## Fe3Co2Pt (#164)
MACE-MPA-0 (machine-learned potential) results
lowest optical-branch frequency at the BZ center (negative for an imaginary mode): 118.7 cm^-1

## Ta2O5 (#65)
r²SCAN+rVV10 results
calculated band gap Eg: 2.6 eV
observed: Ta2O5 (phase not stated): band gap 4.0 eV (n-type)

## BaMnPbBi (#44)
vdW-DF-cx results
remark: doubtful: it includes the strain energy of another functional's geometry
formation enthalpy: -0.2 eV/atom

## NaMgHBr2 (#47)
GW (G0W0@PBE) results
calculated minimum vertical band gap: 5.998 eV

## EuNi2As2 (I4/mmm), -0.8% biaxial strain in the (001) plane
PBE results
largest atomic spin magnetic moment: 6.471 Bohr magnetons
ΔE vs. the undeformed cell: 1.018 meV atom⁻¹
average in-plane normal stress (+ tensile, − compressive): -1.093 GPa

## Ba2ZrTiO6 (#225)
PBE results
density: 6.048 g/cm3
average distance from each atom to its closest neighbor: 2.197 Å
a: 8.242 Å
minimum pair distance r_min around Ti sites: 2.003 Å

## Sr2ZrPbO6 (P4/mmm)
LDA results
lowest optical-branch frequency at the BZ center (negative for an imaginary mode): -186.6 cm^-1

## LiAlZr2O6 (#123)
r²SCAN results
V/N: 13 Å^3/atom